Computed values

When Sc2S2Se (100) (space group No. 71) (7.4 Å film) is calculated with HSE06, the mean distance to the closest neighbouring atom is 2.453 Å, the extent of the slab's atomic coordinates along the surface normal is 5.907 Å and the minimum atomic pair distance r_min is 2.349 Å.
When Nb2Li2Se3S (11-20) (space group No. 156) (8.6 Å film) is calculated with r²SCAN, the mean distance to the closest neighbouring atom is 2.497 Å, the extent of the slab's atomic coordinates along the surface normal is 7.664 Å and the minimum atomic pair distance r_min is 2.362 Å.
When Cu5Co3 (11-20) (space group No. 166) (4.9 Å film) is calculated with r²SCAN, the mean distance to the closest neighbouring atom is 2.398 Å, the extent of the slab's atomic coordinates along the surface normal is 3.628 Å and the minimum atomic pair distance r_min is 2.362 Å.
When Ni2PdTi2 (100) (space group No. 127) (13.5 Å film) is calculated with r²SCAN, the mean distance to the closest neighbouring atom is 2.467 Å, the extent of the slab's atomic coordinates along the surface normal is 12.05 Å and the minimum atomic pair distance r_min is 2.362 Å.
When the (110) surface of Rb2PdCl3I (space group Amm2) (10.3 Å film) is calculated with HSE06, the mean distance to the closest neighbouring atom is 2.619 Å, the extent of the slab's atomic coordinates along the surface normal is 9.945 Å and the minimum atomic pair distance r_min is 2.308 Å.
We ran r²SCAN on RuHfPb2O6 (100) (space group No. 87) (11.3 Å film) and found that its mean distance to the closest neighbouring atom is 2.071 Å, its extent of the slab's atomic coordinates along the surface normal is 10.93 Å and its minimum atomic pair distance r_min is 1.781 Å.
We ran HSE06+D3 on a sheet of Bi2SSe2 (space group R3m) (3 layers) and found that its mean distance to the closest neighbouring atom is 2.836 Å, its vertical distance between the top and bottom atoms is 26.41 Å and its mean interlayer spacing ⟨d⟩ is 9.787 Å.
When a slab model of the (100) surface of Ga3Co4V (about 8 Å thick ({110} on the underlying cubic axes), with Ru for the outermost Co) is calculated with PBEsol, the mean distance to the closest neighbouring atom is 2.421 Å, the vertical distance between the top and bottom atoms is 7.011 Å and the first-neighbor distance from a substitutional site to the film's host atoms is 2.377 Å.
We ran r²SCAN on Sn4MgTe5 (11-20) (space group No. 166) (8.8 Å film) and found that its mean distance to the closest neighbouring atom is 2.917 Å, its extent of the slab's atomic coordinates along the surface normal is 7.294 Å and its minimum atomic pair distance r_min is 2.839 Å.
We ran HSE06 on the (100) surface of CaAl2Se4 (space group I422) (14.9 Å film) and found that its mean distance to the closest neighbouring atom is 2.494 Å, its extent of the slab's atomic coordinates along the surface normal is 14.12 Å and its minimum atomic pair distance r_min is 2.383 Å.
We ran r²SCAN on PdBaGe2 (10-10) (space group No. 166) (12.4 Å film) and found that its mean distance to the closest neighbouring atom is 2.721 Å, its extent of the slab's atomic coordinates along the surface normal is 11.33 Å and its minimum atomic pair distance r_min is 2.431 Å.
When the (001) surface of RbSb2Se4 (space group P-1) (9.3 Å film) is calculated with HSE06, the mean distance to the closest neighbouring atom is 2.661 Å, the extent of the slab's atomic coordinates along the surface normal is 7.914 Å and the minimum atomic pair distance r_min is 2.463 Å.
When NiCoAs (110) (space group No. 216) (7.6 Å film) is calculated with r²SCAN, the mean distance to the closest neighbouring atom is 2.282 Å, the extent of the slab's atomic coordinates along the surface normal is 5.915 Å and the minimum atomic pair distance r_min is 2.251 Å.
When Sn2Au2Sb (010) (space group No. 36) (12.6 Å film) is calculated with r²SCAN, the mean distance to the closest neighbouring atom is 2.736 Å, the extent of the slab's atomic coordinates along the surface normal is 11.48 Å and the minimum atomic pair distance r_min is 2.684 Å.
When Al3Co4Fe (110) (space group No. 123) (6.0 Å film) is calculated with PBEsol, the mean distance to the closest neighbouring atom is 2.393 Å, the extent of the slab's atomic coordinates along the surface normal is 4.227 Å and the minimum atomic pair distance r_min is 2.336 Å.
We ran PBEsol on a slab model of the (0001) surface of LaMg3 (about 8 Å thick, with Cd for the outermost La) and found that its mean distance to the closest neighbouring atom is 3.108 Å, its vertical distance between the top and bottom atoms is 5.149 Å and its first-neighbor distance from a substitutional site to the film's host atoms is 2.972 Å.
We ran r²SCAN on the (001) surface of Nb3Ga2C (space group P4132) (3.5 Å film) and found that its mean distance to the closest neighbouring atom is 2.280 Å, its extent of the slab's atomic coordinates along the surface normal is 2.644 Å and its minimum atomic pair distance r_min is 2.034 Å.
When PbTe (11-20) (space group No. 194) (9.0 Å film) is calculated with r²SCAN, the mean distance to the closest neighbouring atom is 3.075 Å, the extent of the slab's atomic coordinates along the surface normal is 7.037 Å and the minimum atomic pair distance r_min is 3.062 Å.
We ran rVV10 on an atomically thin sheet of GeS (space group No. 156) (5 layers) and found that its mean distance to the closest neighbouring atom is 2.451 Å, its vertical distance between the top and bottom atoms is 19.04 Å and its mean interlayer spacing ⟨d⟩ is 4.424 Å.
When an atomically thin sheet of ordered ReS1.5Se0.5 (space group No. 2) (1 layer) is calculated with rev-vdW-DF2, the mean distance to the closest neighbouring atom is 2.390 Å, the vertical distance between the top and bottom atoms is 3.546 Å, the a-axis length is 6.444 Å and the lattice parameter b is 6.586 Å.
When the (100) surface of Rb2CuTaS4 (space group Fddd) (5.5 Å film) is calculated with r²SCAN, the mean distance to the closest neighbouring atom is 2.495 Å, the extent of the slab's atomic coordinates along the surface normal is 6.075 Å and the minimum atomic pair distance r_min is 2.156 Å.
We ran HSE06 on the (010) surface of K5AuCl4 (space group C2/m) (6.7 Å film) and found that its mean distance to the closest neighbouring atom is 3.137 Å, its extent of the slab's atomic coordinates along the surface normal is 5.051 Å and its minimum atomic pair distance r_min is 3.099 Å.
We ran PBEsol on InNi3 (100) (space group No. 139) (3.8 Å film) and found that its mean distance to the closest neighbouring atom is 2.430 Å, its extent of the slab's atomic coordinates along the surface normal is 2.705 Å and its minimum atomic pair distance r_min is 2.370 Å.
We ran PBEsol on NiCo4 (001) (space group No. 71) (12.2 Å film) and found that its mean distance to the closest neighbouring atom is 2.387 Å, its extent of the slab's atomic coordinates along the surface normal is 10.79 Å and its minimum atomic pair distance r_min is 2.349 Å.